Calculated properties

We ran SCAN+rVV10 on a slab model of the (11$\bar{2}$0) surface of TaNi$_{2}$P$_{2}$ (approximately 15 Å thick, indexed in the ordered unit cell, with Pt on the outermost Ni sites) and found that its density of states within about 0.2 eV of the Fermi level is 0.512 states/eV per atom.